Task: estimate the r2SCAN + SOC result for Sr8Sb5I [I-4].
Answer: SOC-corrected r2SCAN band gap 1.46 eV

Task: estimate the r2SCAN result for Ca2LaRuO6 [P21/c].
Answer: magnitude of C<sub>Q</sub>(La) 71.0 MHz, maximum lanthanum nuclear quadrupole resonance (NQR) frequency 14.7 MHz, principal EFG component V<sub>zz</sub> at the Ru site -2.65 ×10²¹ V/m², asymmetry parameter of the electric field gradient at Ru 0.70, magnitude of C<sub>Q</sub>(Ru) 29.5 MHz and maximum ruthenium nuclear quadrupole resonance (NQR) frequency 8.21 MHz